| Crystal | Symmetry | Case | Method | Calculated smallest direct gap [eV] |
|---|---|---|---|---|
| Pb5S4Se | R-3m, #166 | - | PBE | 0.281 |
| WSeTe | P6_3mc, #186 | 2D sheet, 1 ML | PBE | 1.435 |